{"formula": "CH3CH2OH* → CH3CHOH* + H* on Rh(111) already carrying 9.9 × 10¹⁴ F adatoms/cm²", "case": "periodic surface cell of 1.01 square nanometres", "xc": "harmonic transition-state theory on r2SCAN+rVV10//rev-vdW-DF2", "remark": "the same calculation in rev-vdW-DF2 missed its lab check on clean surfaces' barriers; any barrier to entering the layer is left out; the slab's lower magnetic state isn't used", "log10 of the unblocked reaction probability per gas-surface encounter at 300 °C (no blocking by the layer)": 0.0}